PtNiLaSb2 in P4/nmm was studied in r2SCAN meta-GGA, where its product of resistivity and electron mean free path along the least favourable axis equals 32.8 ×10⁻¹⁶ Ω m².

ordered PtTe0.5Se0.5 in R3m was studied in r2SCAN+rVV10, where its product of resistivity and electron mean free path along the least favourable axis equals 16.9 ×10⁻¹⁶ Ω m².